{"formula": "Ca2Au3Sn2", "sg": "No. 12", "case": "neutral Sn-on-Au antisite (11-fold site), supercell size: 42 atoms", "xc": "PBEsol", "density of states within about 0.4 eV of the Fermi energy [states/eV per atom]": 0.314}